When a TiO(001) [C2/m] contact to Ba2PCl(0001) [R-3m] is calculated with r2SCAN+rVV10 with HSE06 band edges (remark: this method failed a lab check: a barrier's change between two metals on one substrate), the electron barrier height is 0.452 eV and the hole barrier height is 1.36 eV. When a TiAlN2(001) [P4/mmm] [rock salt (100)] contact to KZnF3(100) [Pm-3m] is calculated with r2SCAN+rVV10 with HSE06 band edges (remark: this method failed a lab check: a barrier's change between two metals on one substrate), the electron barrier height is 0.121 eV and the hole barrier height is 6.26 eV. We ran r2SCAN+rVV10 with HSE06 band edges on the 1L-MoSSe (Se side down)/TiS2 interface (remark: this method failed a lab check: a barrier's change between two contacts, against spectra) and found that its electron barrier height is 1.77 eV and its hole barrier height is 0.180 eV. We ran r2SCAN+rVV10 with HSE06 band edges on the 1L-WS2/Rh(110) interface (remark: this method failed a lab check: a barrier's change between two contacts, against spectra) and found that its electron barrier height is 0.925 eV and its hole barrier height is 1.14 eV. We ran r2SCAN+rVV10 with HSE06 band edges on a Nb3Ge(100) [Pm-3n] contact to LiCl(100) [Fm-3m] (remark: this method failed a lab check: a barrier's change between two metals on one substrate) and found that its electron barrier height is 2.78 eV and its hole barrier height is 5.11 eV. We ran r2SCAN+rVV10 with HSE06 band edges on an Au(111) [Fm-3m] contact to CdCl2(0001) [R-3m] (remark: this method failed a lab check: a barrier's change between two metals on one substrate) and found that its electron barrier height is 0.861 eV and its hole barrier height is 4.00 eV. When a TiB2(0001) [P6/mmm] contact to AlGaN2(010) [Pmc21] [wurtzite (10-10)] is calculated with r2SCAN+rVV10 with HSE06 band edges (remark: this method failed a lab check: a barrier's change between two metals on one substrate), the electron barrier height is 1.77 eV and the hole barrier height is 2.62 eV. We ran r2SCAN+rVV10 with HSE06 band edges on a MoB2(01-12) [R-3m] contact to InN(0001)B [P63mc], coincidence cell 3 (remark: this method failed a lab check: a barrier's change between two metals on one substrate) and found that its electron barrier height is -0.711 eV and its hole barrier height is 1.40 eV.